Computed values

With N12, we obtain for a tungsten-for-palladium substitution (W_{Pd}) in PdSe2 in #205 (substitution level 1/8) a substitution energy of 0.5 eV.